PBEsol predicts that the band of the C-O stretch of CO bonded to W (the higher in wavenumber of 2 such; one mode per cell) at the reacting site after the step W(CO)5* → W(CO)4* + CO* (earlier: W(CO)6 dissociates at its bond to CO) on uncovered (0001) face of ruthenium (1.0 nm² surface cell) (remark: the product may have lower forms) has a mean length of the stretching bonds of 1.152 Å. r²SCAN gives Pt on Al's site in alpha-Al2O3 (R-3c) (in its lowest form at each charge) (remark: the supercell may bias an open shell's anisotropy; not checked against measurements) a lowest principal value of the elastic dipole (positive if it expands the crystal) (charge -1, Fermi level at the valence band top) of 13.1 eV, a middle principal value of the elastic dipole (positive if it expands the crystal) (charge -1, Fermi level at the valence band top) of 24.0 eV and a highest principal value of the elastic dipole (positive if it expands the crystal) (charge -1, Fermi level at the valence band top) of 24.0 eV. LAK on r2SCAN geometries gives an O atom (bonded to 2 In and 2 Zn; 2.98 Å from the defect) at an O vacancy holding two H (charge 0; as two H on metals; the missing O was bonded to 4 Zn; nearest metals Zn at 1.9 Å, Zn at 1.9 Å, Zn at 2.3 Å, Zn at 2.4 Å and Zn at 3.1 Å) in a-InZnO (In:Zn = 1:5) (remark: such values missed their lab check; a learned potential made the glass) a quadrupole coupling C_Q of ¹⁷O of 2.81 MHz. ωB97M-V/C-PCM//B3LYP-D4 predicts that the aqueous cleavage of the Si-H bond of Si(OSiH3)2(SiH3)-H (a cluster model of silicon's native oxide) by NH2O⁻ (3 further explicit waters, etchant at 1 mol/L, associative path) (remark: this method missed its lab check) has a Gibbs energy of the reactant complex relative to the separated reactants (25 °C) of 27.6 kJ/mol, a Gibbs energy of the intermediate relative to the separated reactants (adduct, 25 °C) of -25.5 kJ/mol, a Gibbs energy of the second transition state relative to the separated reactants (Si-H breaks and H transfer, 25 °C) of 27.0 kJ/mol and a Gibbs energy of the product complex relative to the separated reactants (25 °C) of -110.6 kJ/mol.